[DD-PBE0 on HSE06 geometries] AlN, Y–vacancy complex (YAl–VN), charge -1, spin 1, about Cs symmetry, nucleus: Al with 3 N at 1.90 to 1.95 Å, 2.91 Å from the atom with the most spin, mean of 2 alike (remark: the ground state is unsure; the isotropic part lacks core polarization): isotropic component of the aluminum-27 hyperfine interaction = 151 MHz, ²⁷Al dipolar hyperfine coupling b (A∥ = a_iso + 2b) = 9.09 MHz
[HSE06] α-Al2O3, C–La complex (CAl–LaAl), charge +2, spin 1/2, about C1 symmetry, nucleus: Al with 6 O at 1.84 to 1.97 Å, 3.75 Å from the atom with the most spin (remark: the isotropic part lacks core polarization): isotropic component of the aluminum-27 hyperfine interaction = 12.8 MHz, ²⁷Al dipolar hyperfine coupling b (A∥ = a_iso + 2b) = 4.81 MHz